{"compound": "α-quartz SiO2", "system": "N-B pair (N_O–B_Si), charge +1, C1 symmetry, local vibrational mode: the 2nd highest of 3", "method": "RPBE at r2SCAN's lattice", "remark": "its lab check passed, but had no case like this; may lie within the host's longitudinal optical band", "mode frequency (harmonic) [1/cm]": 1249}
{"compound": "H/Si(110) (H-capped everywhere but the reacting site)", "system": "band of the Si-Cl stretch of Cl bonded to Si (one mode per cell) at the reacting site before the step SiH2Cl* → SiH* + HCl(g) (at two bonded surface atoms (Si-SiH2Cl and Si-H)), A_cell = 1.3 nm²", "method": "rev-vdW-DF2", "harmonic normal-mode frequency [1/cm]": 509}